Computed values

MoNbS₈W₂ (Pmm2, No. 25), neutral sulfur vacancy defect (VS) (site 3 of 4), 24-atom simulation cell by rSCAN → density of states within about 0.4 eV of the Fermi level 0.170 states/eV per atom
AlBaGe (P6₃/mmc, No. 194), neutral germanium vacancy defect (VGe), 48-atom simulation cell by HSE03 → density of states within about 0.4 eV of the Fermi level 0.471 states/eV per atom
YPd5Si (P4/mmm) by HISS → density of states within about 0.4 eV of the Fermi level 0.128 states/eV per atom
D019 Ir₃W (P6₃/mmc, No. 194) by r²SCAN+rVV10 → density of states within about 0.2 eV of the Fermi level 0.510 states/eV per atom
BaLaTe₂ (P6₃/mmc, No. 194), neutral tellurium vacancy defect (VTe), pure-element reservoirs, 32-atom supercell by GGA-PBEsol → defect formation energy 4.12 eV
Sc2AsSe, (11-20) film, about 10 Å thick ({110} on the underlying cubic axes) by r²SCAN → work function 3.32 eV
NiPd₄, thin film exposing the (001) face, slab thickness ca. 9 Å, Miller indices {100} in the underlying cubic lattice, Au substitution at the outermost Pd positions by SCAN+rVV10 → net moment 0.31 μB per atom
CuHfInPd (F4̄3m, No. 216), nickel dopant on a palladium site (NiPd), on 1 of 8 sublattice sites by r²SCAN → density of states within about 0.4 eV of the Fermi level 0.376 states/eV per atom